DFT results

PBEsol run on Sn3Pd2Cu6 [#12] finished: formation energy per atom = -0.13 eV/atom
PBEsol run on SnSi3 [P1] finished: formation energy per atom = 0.19 eV/atom
r²SCAN run on Au4Al [Cmmm] finished: formation energy per atom = -0.19 eV/atom
r²SCAN run on SnSi2Ge6C [#8] finished: formation energy per atom = 0.24 eV/atom
LDA run on PtSnS3Se [#8] (remark: doubtful: it includes the strain energy of another functional's geometry) finished: formation energy per atom = -0.49 eV/atom
PET-OMat-S (machine-learned potential) run on In4Fe3 [#12] finished: formation energy per atom = 0.12 eV/atom
HSE06 run on NbTa4 [#87] (remark: doubtful: it includes the strain energy of another functional's geometry) finished: formation energy per atom = -0.01 eV/atom
r2SCAN+D3(BJ) run on Cu2Sb2S5 [C2/m] finished: formation energy per atom = -0.27 eV/atom
r²SCAN run on Cu2Sc2Ba2TeSe5 [#38] finished: formation energy per atom = -1.66 eV/atom
mBEEF run on ZnIrMnTi [#216] (remark: doubtful: it includes the strain energy of another functional's geometry) finished: formation energy per atom = -0.49 eV/atom
r²SCAN run on PdPt5B4 [C2] finished: formation energy per atom = -0.24 eV/atom
r²SCAN run on Co2Rh3Ir3Zr8 [#8] finished: formation energy per atom = -0.74 eV/atom
LDA run on ZnMgO2 [#59] (remark: doubtful: it includes the strain energy of another functional's geometry) finished: formation energy per atom = -2.45 eV/atom
PET-OMAD-S (machine-learned potential) run on HgCdSSe [#156] finished: formation energy per atom = -0.39 eV/atom
PBEsol run on Ag6P2TeS7 [#6] finished: formation energy per atom = -0.15 eV/atom
HSE06 run on Mn4Al3GaGe4 [I4mm] (remark: doubtful) finished: formation energy per atom = -0.08 eV/atom
PBEsol run on CuAgLa2 [#31] finished: formation energy per atom = -0.17 eV/atom
PBEsol run on Nb2FePd [P4/mmm] finished: formation energy per atom = -0.20 eV/atom
r²SCAN run on Ga4Ni2Ca3 [#12] finished: formation energy per atom = -0.48 eV/atom
HSE06 run on In3Sc2Ca [#123] (remark: doubtful: it includes the strain energy of another functional's geometry) finished: formation energy per atom = -0.47 eV/atom
PET-OMat-S (machine-learned potential) run on WTa2 [#63] finished: formation energy per atom = -0.07 eV/atom
SCAN+rVV10 run on Sc2Sr2BaO6 [#139] (remark: doubtful: it includes the strain energy of another functional's geometry) finished: formation energy per atom = -3.44 eV/atom
rVV10 run on MnPSe4 [#12], sheet, 1 layer finished: formation energy per atom = -0.11 eV/atom
WC run on IrRu3 [#59] (remark: doubtful: it includes the strain energy of another functional's geometry) finished: formation energy per atom = -0.05 eV/atom